rhombohedral Mn-Co-Ga compound MnCo5Ga2 (space group R-3m, no. 166)
functional: r2SCAN meta-GGA
G-modulus: 95 GPa
elastic modulus (E): 245 GPa

Ca2Ta2O7 (space group Fd-3m)
functional: r²SCAN+rVV10
calculated density: 6.53 g/cm3
formation energy ΔE_cp relative to the most competing phases: 15 meV atom⁻¹
cohesive energy: 7.06 eV/atom

K2GeAs2 (space group Ibam), (010) surface
functional: r²SCAN+rVV10
ionization potential (IP): 2.99 eV

hexagonal hafnium gallium carbide Hf2GaC (space group P63/mmc, no. 194), Cl_i
functional: r2SCAN meta-GGA
remark: with one Ga atom pushed out of its site
relaxation volume of one Cl interstitial: 6.4 Å^3

tetragonal strontium nickel germanide SrNiGe3 (space group I4mm, no. 107)
functional: r2SCAN meta-GGA
heat of formation: -0.46 eV/atom

(10-11)-oriented rhombohedral rubidium lithium tantalum oxide RbLi6TaO6 surface (space group R-3m, no. 166)
functional: r2SCAN meta-GGA
remark: may be polar
surface energy γ: 0.97 J m⁻²

hexagonal strontium niobium oxide Sr4Nb2O9 (space group P63/m, no. 176)
functional: r2SCAN meta-GGA
G-modulus: 43 GPa
elastic modulus (E): 113 GPa

Zr2TiGeO8 (space group P2)
functional: HSE06 hybrid DFT
theoretical minimum direct energy gap: 4.42 eV